Calculated properties

zinc metaborate (ZnB2O4) (No. 15) / WC (remark: doubtful: it includes the strain energy of another functional's geometry) / formation energy -2.17 eV per atom
zincblende aluminum monophosphide (No. 216), (111)-plane biaxial strain: +1.5% / DFT-r2SCAN / computed bandgap 1.84 eV [experiment: unstrained AlP (F-43m): band gap 2.45 eV (300 K, indirect)]
MgSn (P-6m2), on the lattice of InSn / DFT-PBEsol / near-Fermi-level density of states (DOS, window half-width ≈ 0.2 eV) 0.489 states/eV per atom / free-carrier plasma energy averaged over all directions 9.402 eV / ab-plane unscreened plasma frequency 9.268 eV / ωp ∥ c 9.665 eV / product of resistivity and electron mean free path, averaged over directions 7.695 10⁻¹⁶ Ω m² / ρλ perpendicular to the c-axis 8.099 10⁻¹⁶ Ω m²
TaPtNi2 (I4/mmm) / DFT-PBEsol / mean atomic volume 13.1 Å³/atom